Simulation summary

Sc4RuIr3 in Im-3m; revTPSS (remark: doubtful: it includes the strain energy of another functional's geometry); ΔE_mix vs. Pm-3m ScIr and Pm-3m ScRu -40.39 meV atom⁻¹
WPt2Ni in I-4m2; DFT (r2SCAN); (ρλ)_ab 8.080 10⁻¹⁶ Ω m²; ρλ figure of merit for c-axis transport 24.44 10⁻¹⁶ Ω m²
Zr3Mo in Immm; DFT-PBEsol (remark: without LO-TO splitting); highest optical phonon frequency at Γ 194 cm-1
LaCo2SiGe in I4mm; HSE12s+SOC; volume per atom 16.3 Å³/atom